DFT results

PET-OMat-S+D3(BJ) (machine-learned potential) gives In2SeS [C2/m] an energy relative to the Pm ordering of 2.983 meV per atom. PET-OMAD-S (machine-learned potential) gives ordered Ga0.5Al0.5N [#26] an energy relative to the Pm ordering of 2.102 meV per atom.